Simulation summary

Crystal; Space group; Case; Method; Remark; Result
hydroxylated (101) surface of α-cristobalite SiO2, 4.9 OH nm⁻², all single silanols; -; "reaction O-GaEt2* + O3 → O-GaEt(CH2CH2-OOOH)* (oxidant's insertion; following O-H* + GaEt3 → O-GaEt2* + C2H6; the grafted Ga is bonded to one O and one OH of the surface), surface cell area 1.63 nm²"; transition-state theory on r2SCAN+rVV10; "not checked against measurements; a higher saddle may lie on the way; a lower path may exist; an electron probably moves on adsorption; one determinant describes ozone poorly; the surface has already gained unpaired spins"; "log10(k/s⁻¹) from the adsorbed state at 100 °C 0.4; log10(k/s⁻¹) from the adsorbed state at 200 °C 2.8; log10(k/s⁻¹) from the adsorbed state at 300 °C 4.4; log10(k/s⁻¹) from the adsorbed state at 400 °C 5.5"
glassy Ga2O3; -; Ga atom (bonded to 4 O at 1.81 to 1.90 Å), quenched structure 5, no defects; r2SCAN with semicore states; "such values missed their lab check; a learned potential made the glass"; ⁷¹Ga quadrupole coupling constant (C_Q) -27.2 MHz
TiSi2; Cmcm; C49 structure, axes a < c < b, in shear on (010) along [100], other stresses relaxed; r²SCAN; past the first instability in r2SCAN; "τ_true at shear strain γ = 21% 17.1 GPa; τ_true at shear strain γ = 22.8% 16.9 GPa; τ_true at shear strain γ = 24.5% 14.1 GPa"
gas-phase ligand exchange MoOF4 + Al(N(CH3)2)3 → MoO(N(CH3)2)F3 + Al(N(CH3)2)2F; -; -; ωB97X-D3(BJ); -; "entropy of reaction at 298 K and 1 bar 34.1 J/(mol K); reaction zero-point energy change ΔE_ZPE -0.2 kJ mol⁻¹"